Task: estimate the r2SCAN+rVV10 result for tetragonal CsRbTl2Br8 in I-4, No. 82.
Answer: calculated smallest direct gap including spin–orbit coupling (SOC) 2.13 eV

Task: estimate the r2SCAN+rVV10 result for monoclinic CsRbSnSe3 in C2/m, No. 12.
Answer: calculated smallest direct gap including spin–orbit coupling (SOC) 2.15 eV